Computed values

EAM (force field) gives Ag₃Co₃Ni₂ in Cmmm (remark: doubtful: the cell and its end members may not have kept one structure) an excess enthalpy over a mechanical mixture of Cmmm Ni₅Ag₃ and Cmmm Co₅Ag₃ of 0.962 meV/atom.